{"compound": "orthorhombic Cs2MnSe2", "space_group": "No. 72", "system": "Sb_{Se}, 1 of 12 replaced", "method": "DFT-PBEsol", "remark": "not the ground state", "net spin magnetisation per cell [Bohr magnetons]": 29, "maximum local spin moment [Bohr magnetons]": 4.229}
{"compound": "wurtzite CdS", "space_group": "P63mc", "system": "Ir substituting for Cd, 1 in 18", "method": "AM05", "net spin magnetisation per cell [Bohr magnetons]": 3.001, "maximum local spin moment [Bohr magnetons]": 1.629}
{"compound": "GeAs2 (germanium diarsenide)", "system": "v_{As}⁰ (site 4 of 4) in a sheet, 48-atom host supercell", "method": "WC", "net spin magnetisation per cell [Bohr magnetons]": 1, "maximum local spin moment [Bohr magnetons]": 0.126}
{"compound": "beta-vanadium pentoxide", "system": "Li_{V} (4-fold site), 1 of 8 replaced", "method": "rVV10", "net spin magnetisation per cell [Bohr magnetons]": 4, "maximum local spin moment [Bohr magnetons]": 0.969}